We ran GGA-PBEsol on CoNiCu₅ in Cm, #8 and found that its E_f is 0.1 eV/atom.
We ran optB86b-vdW on Fe₃CoPtNi₇ in Pmm2, #25 (remark: doubtful: it includes the strain energy of another functional's geometry) and found that its E_f is -0.1 eV/atom.
We ran PBEsol+D3(BJ) on Ga5Al3Te3Se5 in P3m1 (remark: doubtful: it includes the strain energy of another functional's geometry) and found that its E_f is -0.4 eV/atom.
When ordered Hf₀.₇₅Zr₀.₂₅S₂ in Pmmm, #47 is calculated with MACE-MPA-0 (machine-learned potential), the E_f is -1.3 eV/atom.
When Sr₂LaInTe₄ in P2/m, #10 is calculated with HSE, the E_f is -1.6 eV/atom.
We ran r²SCAN on Lu₉ZnGa₂ in Cmmm, #65 and found that its E_f is -0.3 eV/atom.
When TiFeNi₂ in I4/mmm, #139 is calculated with RPA@PBEsol (remark: doubtful: it includes the strain energy of another functional's geometry), the E_f is -0.3 eV/atom.
When CoPdB₂ in Pmc2₁, #26 is calculated with GGA-PBEsol, the E_f is -0.2 eV/atom.
We ran PET-OMat-S (machine-learned potential) on Nb2Fe3Al in P4/mmm and found that its E_f is -0.2 eV/atom.
When Mo₅Ag₃ in C2/m, #12 is calculated with PET-OMat-S (machine-learned potential), the E_f is 0.5 eV/atom.
When TiZnGa₂ in P4/mmm, #123 is calculated with SevenNet-l3i5 (machine-learned potential), the E_f is -0.4 eV/atom.
We ran HSE on ZrV₂WN₂ in I4̄m2, #119 (remark: doubtful: it includes the strain energy of another functional's geometry) and found that its E_f is -0.9 eV/atom.
When Ru₆Al₅Pb in Cmmm, #65 is calculated with SCAN (remark: doubtful: it includes the strain energy of another functional's geometry), the E_f is -0.5 eV/atom.
We ran SOGGA on BaLiPt in P4/nmm, #129 and found that its E_f is -0.5 eV/atom.
When Ca4Au3Sb in I4/mmm is calculated with GGA-PBEsol, the E_f is -0.8 eV/atom.
When Y₃ScGa₄O₁₂ in Pm, #6 is calculated with MACE-MPA-0 (machine-learned potential), the E_f is -2.8 eV/atom.